First-principles data

DFT (r2SCAN) run on WO3 in P6322, #182, constrained to the TeO3 lattice finished: calculated band-gap energy = 2.08 eV; vs lab value: unstrained WO3 (P21/c): band gap = 2.6 eV
hybrid DFT (HSE06) run on ordered PbS0.25Te0.75 in P4/mmm, #123, uniaxial [001] strain of +2%, laterally clamped finished: calculated band-gap energy = 0.58 eV
DFT (r2SCAN) run on Ti3GeO in Cmcm, #63 finished: DOS near EF (about ±0.2 eV) = 0.469 states/eV per atom
MACE-MPA-0 (machine-learned potential) run on Sn2In2Te5 in P3m1, #156, ordering with P3m1 symmetry, 21% of pairs unlike (remark: doubtful: it includes the strain energy of another functional's geometry) finished: ΔEf = -0.29 eV/atom
MACE-MPA-0 (machine-learned potential) run on ordered Ba1.5Ca0.5Ti2O5 in I4/mmm, #139, constrained to the Ba3EuTi4O10 lattice finished: Voigt–Reuss–Hill shear modulus = 49.33 GPa, Hill Young's modulus EH = 128.9 GPa, stiffness matrix element C11 = 249.9 GPa, stiffness matrix element C12 = 75.00 GPa, stiffness matrix element C13 = 67.66 GPa, stiffness matrix element C33 = 130.5 GPa
rSCAN run on Ba4SrO5 in I4/m (remark: doubtful) finished: electron effective mass = 0.51 mₑ
MACE-MPA-0 (machine-learned potential) run on InSbSe2 in P4/mmm, #123 (remark: doubtful: the cell is unstable against strain in DFT) finished: Voigt–Reuss–Hill shear modulus = 13.37 GPa, Hill Young's modulus EH = 36.18 GPa, stiffness matrix element C11 = 60.28 GPa, stiffness matrix element C12 = 50.50 GPa, stiffness matrix element C13 = 15.05 GPa, stiffness matrix element C33 = 88.36 GPa
WC run on Co2GaGe in Fm-3m, #225, constrained to the Co2AlGe lattice finished: DOS near EF (about ±0.2 eV) = 0.408 states/eV per atom, Fermi-surface average of vF = 4.663 10⁵ m/s, spin polarization around the Fermi energy = 29.54 %, largest on-site spin moment = 0.597 μ_B
DFT (r2SCAN) run on Pt3In in I4/mmm, #139 finished: DOS near EF (about ±0.2 eV) = 0.832 states/eV per atom, Fermi-surface average of vF = 3.631 10⁵ m/s, Voigt–Reuss–Hill shear modulus = 51.94 GPa, Hill Young's modulus EH = 144.1 GPa, stiffness matrix element C11 = 263.8 GPa, stiffness matrix element C12 = 176.7 GPa
DFT (PBEsol) run on K2Cd2STeSe in Cm, -1.5% biaxial strain in the (001) plane finished: electron effective mass = 0.19 mₑ
DFT (PBEsol) run on Ru2CoPt4Ti in P4/mmm, #123 (remark: not the ground state) finished: average volume per atom = 14.0 Å³/atom
PET-OMat-S (machine-learned potential) run on ScTiCu in P-62m, #189 finished: frequency of the lowest Γ-point optical mode (negative values denote imaginary frequencies) = 111.5 cm⁻¹
DFT (r2SCAN) run on Mg2TiPb in P4/mmm, #123, constrained to the Mg2TiHg lattice finished: stiffness matrix element C13 = 49.80 GPa, stiffness matrix element C33 = 153.2 GPa, stiffness matrix element C44 = 61.49 GPa, Poisson's ratio (Voigt–Reuss–Hill average) = 0.245, longitudinal sound velocity vl (polycrystalline) = 4.996 km s⁻¹, polycrystalline transverse sound velocity = 2.905 km s⁻¹
DFT (r2SCAN) run on K2FeRuO6 in R3m, #160, -1.5% uniaxial deformation along [0001] finished: average volume per atom = 13.4 Å³/atom
r²SCAN+rVV10 run on Pb3Cl2Br4 in P-3m1, #164 finished: electron effective mass = 0.59 mₑ
HSE06+D3(BJ) run on V2S5 in P21/m, #11 (remark: doubtful) finished: calculated direct gap Eg,dir = 0.448 eV
LDA (VWN) run on Eu2AuGe in Fm-3m, #225 finished: DOS near EF (about ±0.2 eV) = 2.909 states/eV per atom, Fermi-surface average of vF = 0.932 10⁵ m/s, spin polarization around the Fermi energy = 82.67 %, largest on-site spin moment = 6.646 μ_B
PET-OMat-S (machine-learned potential) run on CoNiCu3 in Imm2, #44 finished: ΔEf = 0.10 eV/atom
rev-vdW-DF2 run on ReTe2Cl12 in P-1, #2, +2.4% uniaxial deformation along [001] finished: calculated band-gap energy = 0.57 eV
DFT (PBEsol) run on Sr2UMgO6 in Fm-3m, #225 finished: ΔEf = -3.11 eV/atom
DFT (r2SCAN) run on Zr8Pt in I4/mmm, on the lattice of Ta8Pt finished: DOS near EF (about ±0.2 eV) = 1.228 states/eV per atom
DFT (PBEsol) run on TlInF6 in R-3, #148 finished: electron effective mass = 0.52 mₑ
DFT (r2SCAN) run on Ru4Cu3Al3 in Cm, #8, (001) in-plane biaxial strain of -0.8% finished: a = 15.15 Å, b-axis lattice constant = 2.867 Å, cell parameter along the c axis = 6.132 Å, calculated density = 8.628 g cm⁻³, mean nearest-neighbor separation = 2.550 Å, minimum first-shell distance around Ru = 2.553 Å
DFT (r2SCAN) run on Cs2TlAlCl6 in Fm-3m, #225, constrained to the Cs2TlRhCl6 lattice finished: mean nearest-neighbor separation = 2.686 Å, average distance from the Al site to its 6 nearest neighbors = 2.325 Å